Calculated properties

According to DFT-r2SCAN, Na replacing Nb in N3 Nb4 in I4/mmm (lowest-energy inequivalent site) has a Na Bader charge of 0.81 e, a local magnetic moment on Na of 0 μ_B, a relaxation volume of 0.8 Å^3 and a d$_{min}$(Na-N) of 2.25 Å.